BiSc4TeS2 (space group Pmmm) | vdW-DF-cx (remark: doubtful: it includes the strain energy of another functional's geometry) | E_mix (ref. Sc4BiS3 and Sc4BiTe3, both Pmmm) 127.6 meV/atom